## chlorine-modified germanium (100) (starting surface: clean, p(2×2) asymmetric dimers, amount added: 3.1 atoms/nm²), recoil ejection of GeCl from the surface, kick along the outward normal to the group GeCl as a whole, which has 3 Ge-Ge bonds to the surface and whose Ge lies 2.03 Å below the highest atom, 1.28 nm² cell at 0 K, one trajectory after a recoil of 6.1 eV
r²SCAN molecular dynamics results
outward normal displacement Δz of GeCl at 16.24 fs: 0.52 Å
outward normal displacement Δz of GeCl at 33.82 fs: 1.03 Å
outward normal displacement Δz of GeCl at 57.56 fs: 1.57 Å
outward normal displacement Δz of GeCl at 82.61 fs: 2.06 Å
outward normal displacement Δz of GeCl at 109.41 fs: 2.52 Å
outward normal displacement Δz of GeCl at 145.13 fs: 3.04 Å